Calculated properties

crystal & system & theory & Hirshfeld charge on the Ni atom [e] & Hirshfeld charge on the hydroxo ligand [e] & Hirshfeld charge on the N,N'-diisopropylacetamidinato ligand [e] & Hirshfeld spin population on the Ni atom & Hirshfeld spin population on the hydroxo ligand & Hirshfeld spin population on the N,N'-diisopropylacetamidinato ligand \\
\hline
gaseous Ni(OH)(iPr-amd) & name: (N,N'-diisopropylacetamidinato)(hydroxo)nickel & ωB97X-D3(BJ) & 0.38 & -0.29 & -0.09 & 1.64 & 0.17 & 0.19 \\